First-principles data

r2SCAN+rVV10 run on LiCr5Te8 (F-43m, cubic) finished: heat of formation = -0.49 eV/atom
r2SCAN meta-GGA run on K3NaMg2Sn2 (Pm) finished: heat of formation = -0.22 eV/atom
r2SCAN meta-GGA run on Ru4Rh2Pt3 (C2/m) finished: Vzz(Rh) = -1.34 ×10²¹ V/m², η of the EFG at Rh = 0.36
r2SCAN meta-GGA run on MnRuP (Pnma, orthorhombic) finished: magnetic moment = 0.00 μB/atom
r2SCAN meta-GGA run on AgCrTeO6 (Cc, monoclinic) finished: mean Bader charge on silver atoms = 1.13 e, mean Bader charge on chromium atoms = 2.07 e, mean Bader charge on tellurium atoms = 3.38 e, mean Bader charge on oxygen atoms = -1.10 e
r2SCAN+rVV10 run on C12H12N2O4 (Cc, monoclinic) finished: volume = 9.1 Å^3/atom
r2SCAN meta-GGA run on CrRh3Se4 (P-43m) finished: volume = 21.9 Å^3/atom
r2SCAN meta-GGA run on skutterudite LaOs4P12 finished: mean Bader charge on lanthanum atoms = 1.72 e, mean Bader charge on osmium atoms = 0.03 e, mean Bader charge on phosphorus atoms = -0.15 e
r2SCAN+U run on Ac4Ni3FeO12 (P-1, triclinic) finished: mean Bader charge on nickel atoms = 1.42 e, mean Bader charge on iron atoms = 1.93 e, mean Bader charge on actinium atoms = 2.29 e, mean Bader charge on oxygen atoms = -1.28 e
r2SCAN+rVV10 run on Y4BCl5 (C2/m, monoclinic) finished: per-atom electron population of the occupied Y(4d) states = 1.8, DOS-weighted average of E − EF over occupied Y 4d states = -3.08 eV, per-atom electron population of the occupied B(2p) states = 2.6, DOS-weighted average of E − EF over occupied B 2p states = -1.63 eV, per-atom electron population of the occupied Cl(3p) states = 5.4, DOS-weighted average of E − EF over occupied Cl 3p states = -6.41 eV
r2SCAN meta-GGA run on La4HfN5 (I4, tetragonal) finished: density of states at the Fermi energy including spin-orbit interaction = 0.21 per eV per atom, cohesive energy including spin-orbit coupling = 6.14 eV/atom
r2SCAN meta-GGA run on Zr4Rh3Cu (Pmmm, orthorhombic) finished: reflectance at a wavelength of 450 nm = 32 %, reflectance at a wavelength of 550 nm = 49 %, reflectance at a wavelength of 633 nm = 62 %, reflectance at a wavelength of 650 nm = 64 %